Simulation summary

formula	symmetry	system	theory	remark	energy of formation [eV]
tetragonal CaSO$_{4}$	No. 88	neutral calcium vacancy (VCa), 24-atom cell, μ$_{i}$ = μ$_{i}$(pure element)	DFT-LDA	doubtful: it includes the strain energy of another functional's geometry	11.11
tetragonal Ca$_{4}$GaP	No. 123	neutral interstitial phosphorus (P$_{i}$), 24-atom cell, μ$_{i}$ = μ$_{i}$(pure element)	r2SCAN meta-GGA	-	-1.70
trigonal Ti$_{2}$TaRu$_{6}$Al$_{3}$	No. 164	neutral titanium vacancy (VTi), 36-atom cell, μ$_{i}$ = μ$_{i}$(pure element)	HSE06 hybrid DFT	doubtful: it includes the strain energy of another functional's geometry	6.06
trigonal ordered Ga$_{0.125}$Al$_{0.875}$P	No. 156	neutral aluminum-on-phosphorus antisite defect (AlP) (site 3 of 8), 48-atom cell, μ$_{i}$ = μ$_{i}$(pure element)	SevenNet-l3i5 (machine-learned potential)	-	3.38
Ag$_{2}$CdP$_{2}$S$_{6}$	-	neutral phosphorus-on-silver antisite defect (PAg) in a sheet, 33-atom cell, μ$_{i}$ = μ$_{i}$(pure element)	HSE06 hybrid DFT	-	2.73
hexagonal ordered ScTe$_{0.5}$Se$_{0.5}$	No. 187	neutral carbon interstitial (C$_{i}$), 48-atom cell, μ$_{i}$ = μ$_{i}$(pure element)	HSE06 hybrid DFT	doubtful: it includes the strain energy of another functional's geometry	1.68
rhombohedral Ti$_{6}$Al$_{7}$	No. 166	neutral aluminum vacancy (VAl) (6-fold site), Ti-rich limit, 52-atom supercell	GGA-PBEsol	-	0.94
tetragonal ordered Ge$_{0.4}$Si$_{0.6}$	No. 119	neutral germanium vacancy (VGe) (next to 2 Ge and 2 Si), Si-rich limit, 50-atom supercell	HSE06 hybrid DFT	doubtful: it includes the strain energy of another functional's geometry	3.67
cubic Li$_{2}$PdSb	No. 216	neutral palladium-on-lithium antisite defect (PdLi) (next to 4 Li and 4 Pd), 32-atom cell, μ$_{i}$ = μ$_{i}$(pure element)	r2SCAN+SOC	-	0.97
orthorhombic Co$_{5}$Pt$_{6}$Ni	No. 71	neutral nickel-on-cobalt antisite defect (NiCo) (site 2 of 3), 36-atom cell, μ$_{i}$ = μ$_{i}$(pure element)	MACE-MPA-0 (machine-learned potential)	-	0.02
cubic TiNbZn$_{4}$	No. 216	neutral zinc vacancy (VZn), 24-atom cell, μ$_{i}$ = μ$_{i}$(pure element)	DFT-LDA	doubtful: it includes the strain energy of another functional's geometry	2.04
cubic LiTcF$_{6}$	No. 225	neutral technetium-on-lithium antisite defect (TcLi), 32-atom cell, μ$_{i}$ = μ$_{i}$(pure element)	GGA-PBEsol	-	4.38
Ga5N2As3	C2	neutral Ga vacancy (site 1 of 3), 30-atom cell, from the pure elements	HSE06 hybrid DFT	doubtful: it includes the strain energy of another functional's geometry	3.67
tetragonal Nb$_{5}$Fe$_{4}$Si$_{4}$	No. 87	neutral iron-on-niobium antisite defect (FeNb) (12-fold site), 26-atom cell, μ$_{i}$ = μ$_{i}$(pure element)	TM	doubtful: it includes the strain energy of another functional's geometry	1.85
Fe8Al	I4/mmm	neutral Al-on-Fe antisite (next to 2 Al and 12 Fe), 27-atom cell, Al-rich	DFT-LDA	doubtful: it includes the strain energy of another functional's geometry	-0.96
TiMnO4	P2/c	neutral Mn-on-Ti antisite, 24-atom cell, from the pure elements	BEEF-vdW	not the ground state; doubtful: it includes the strain energy of another functional's geometry	3.99